Calculated properties

[GW (G0W0@PBE)] AlBN2 (space group P-6m2), at 4.5 GPa: calculated electronic band gap = 3.03 eV
[HSE06] Mg4OSe3 (space group R3m): calculated electronic band gap = 2.33 eV
[r2SCAN+rVV10] In4B2As3Sb3 (space group C2): calculated electronic band gap = 0.27 eV
[PBEsol] ordered Hf0.5Zr0.5O2 (space group P21), (001)-plane biaxial strain: +1.2%: calculated electronic band gap = 3.95 eV